Simulation summary

PET-OMAD-S (machine-learned potential) predicts that In3GaAl4N6P2 (Cm) has a V/N of 14.4 Å³ per atom. HISS gives W₅Nb₄(1 0 0) (I4/mmm) (19.2 Å film) (remark: doubtful: it includes the strain energy of another functional's geometry) an E_surf of 4.03 J/m^2. PBEsol gives a neutral W monovacancy in Al₂Mo₅W (P-4m2) (32-atom cell, from the pure elements) a formation energy E_f of 3.43 eV. PBEsol predicts that Ru incorporated on the Pd sublattice (site 2 of 2) in D022 Pd₃Nb (I4/mmm) (1 in 27) has a ΔE_sub of 0.82 eV. r²SCAN gives GaIn₂Te₂Se(1 0 0) (Imm2) (4.2 Å film) an E_surf of 0.28 J/m^2. AM05 predicts that SnCs₂BrI₃(1 0 0) (Immm) (11.5 Å film) (remark: doubtful: it includes the strain energy of another functional's geometry) has an E_surf of 0.07 J/m^2. HSE06 predicts that Pt₃Ba(10-10) (R-3m) (5.2 Å film) (remark: doubtful: it includes the strain energy of another functional's geometry) has an E_surf of 1.32 J/m^2. HSE06 predicts that Al₃InN₂As₂(11-20) (P3m1) (3.6 Å film) has an electron affinity χ of 3.22 eV.